Simulation summary

compound & space group & functional & result \\
\hline
Cl4 I2 Pd1 Rb2 & I4/mmm & r²SCAN+rVV10 shifted to the HSE06 gap & refractive index n (λ = 589 nm) 2.23 \\
F12 Fe1 K6 & R$\bar{3}$ & r²SCAN+U shifted to the HSE06 gap & index of refraction at 589 nm for light polarized perpendicular to the c-axis 1.45; n$_c$(589 nm) 1.49 \\